Calculations on the reaction [C4H9S]* + HfCl4 → Cl* + [C4H9S]HfCl3 at a full inhibitor layer of butanethiol (bound by BuSH + OH* → C4H9S* + H2O; 3.3 per nm²) on amorphous HfO2 surface with an OH density of 6.7 nm⁻² (lateral cell area 1.19 nm², under 10 Pa of gas) with transition-state theory on rev-vdW-DF2//r2SCAN+rVV10 (remark: not checked against measurements; from a constrained structure, not a true saddle; one patch of a glass that a learned potential made; the products lie above the transition state; with estimated vibrations) yield a log10 of the net rate per site in s⁻¹ at 150 °C, ignoring competing reactions of 0.3, a log10 of the net rate per site in s⁻¹ at 250 °C, ignoring competing reactions of 0.5 and a log10 of the net rate per site in s⁻¹ at 350 °C, ignoring competing reactions of 0.2.